Computed values

## ZrTiSe4, Nb substituting for Ti in a sheet, 25% Nb
PBE results
distance between the outermost atomic planes: 3.231 Å
average of the 6 shortest interatomic distances from the doping site: 2.620 Å
relative change in area per atom: -0.562 %

## Hg2Zn3S4Se (Imm2, #44)
Stillinger-Weber (force field) results
remark: without LO-TO splitting
ω_max(Γ): 447 1/cm

## CsCl-type YZn
PBE results
lattice parameter a: 3.579 Å
mass density: 5.588 g/cm³
avg. NN distance rNN: 3.100 Å
average distance from Zn to its 8 nearest neighbors: 3.100 Å
experiment: a = 3.577 Å (CsCl type, 298 K)

## berndtite (tin disulfide) (P-3m1, #164)
MACE-MPA-0 (machine-learned potential) results
remark: doubtful: it includes the strain energy of another functional's geometry
enthalpy of formation: -0.37 eV/atom
experiment: formation enthalpy = -40 kcal/mol, or -0.578 eV/atom (298 K)

## ordered Zr0.4Ti0.6N (C2/m, #12)
PBE results
near-Fermi-level density of states (DOS, window half-width ≈ 0.4 eV): 0.415 states/eV per atom

## HfZrTa2O8 (Pm, #6), V_O^0 (next to 1 Hf, 1 Ta and 2 Zr), 24-atom cell
r²SCAN results
average outward breathing displacement of the defect's nearest neighbours: -0.080 Å
largest host-atom relaxation distance: 0.192 Å

## In3Se2S (Cm, #8), two-dimensional crystal, 1 layer
PBE+D3(BJ) results
cleavage energy: 0.31 J m-2

## L10 NiFe
PBEsol results
near-Fermi-level density of states (DOS, window half-width ≈ 0.4 eV): 0.788 states/eV per atom
spin polarization ratio near the Fermi energy: -31.33 %
max. atomic spin moment ms: 2.564 μ_B
experiment: Fe0.5Ni0.5 (alloy, Fm-3m): ordered moment = 2.6 μB (for Fe, neutron diffraction and magnetometry)

## MoO3-II (P21/m), sheet, 1 layer
r²SCAN results
conduction band minimum below the vacuum level: 6.64 eV
experiment: MoO3 (Pnma): electron affinity = 6.4 eV

## GaAlN2 (P3m1), (11-20) surface, 9.5 Å film
HSE06@PBE results
calculated energy gap: 3.48 eV

## Ti2AgCu(110) (P4mm, #99), 8.9 Å film
PBEsol results
surface formation energy: 1.91 J m-2

## ordered Sn0.25Ge0.75(11-20) (P3m1, #156), 6.2 Å film, hydrogen-capped
PBEsol results
ionisation energy: 4.96 eV

## ordered Sn0.5Ge0.25Si0.25 (Pmm2, #25)
PET-MAD-S 1.6 (machine-learned potential) results
enthalpy of formation: 0.12 eV/atom

## TaZrCu(100) (I4mm, #107), 4.3 Å film
PBEsol results
avg. NN distance rNN: 2.669 Å
extent of the slab's atomic coordinates along the surface normal: 2.785 Å
minimum distance between any two atoms: 2.480 Å

## BaO2 (barium peroxide) (Pnma, #62)
r²SCAN results
lattice parameter a: 8.601 Å
unit-cell edge length b: 5.366 Å
unit-cell parameter c: 4.331 Å

## RuRh(11-20) (R-3m, #166), 6.7 Å film
PBEsol results
work function Φ: 4.48 eV

## Ge2Sb2Se2S3 (Cm, #8)
HSEsol results
remark: doubtful
calculated energy gap: 0.45 eV

## MgLa6In(010) (Cm, #8), 7.5 Å film
PBE results
near-Fermi-level density of states (DOS, window half-width ≈ 0.2 eV): 1.577 states/eV per atom

## MnNiZn2Te4 (Pmm2, #25), P_Te (next to 2 Mn and 2 Zn), under +2% of biaxial strain in the (001) plane ({001} on the underlying tetragonal axes), 12.5% P
PBE results
remark: doubtful
lattice parameter a: 4.404 Å
unit-cell edge length b: 8.758 Å
unit-cell parameter c: 5.674 Å
average of the 4 shortest interatomic distances from the doping site: 2.371 Å
lattice volume change on a per-atom basis: -4.667 %

## ordered Sn0.25Si0.125Ge0.625 (P3m1, #156)
PBEsol results
remark: doubtful: it includes the strain energy of another functional's geometry
mixing energy relative to SnGe3 and SnSi3 in the P3m1 structure: 3.021 meV per atom

## ordered PtGe0.5Si0.5(100) (Pmn2_1, #31), 3.6 Å film
r²SCAN results
work function Φ: 5.01 eV

## Fe4HfMnO8 (F-43m)
LDA results
remark: not the ground state
magnetic moment per atom: 1.50 μB per atom

## W2Mo2Te5SSe2 (Cm, #8), As_Te (site 4 of 5), 1 in 10
PBE results
remark: doubtful: it includes the strain energy of another functional's geometry
substitution energy: 0.47 eV

## Si2CGe(100) (Pmn2_1, #31), 3.4 Å film
PBE results
conduction band minimum below the vacuum level: 4.06 eV